Calculated properties

formula  system  method  shortest bond from adsorbate C to surface Rh [Å]  C-H bond length within the adsorbate [Å]
CH₃ on Rh(111) with 6.0 preadsorbed CO per nm²  1.01 nm² of surface per periodic cell  rev-vdW-DF2  2.11  1.10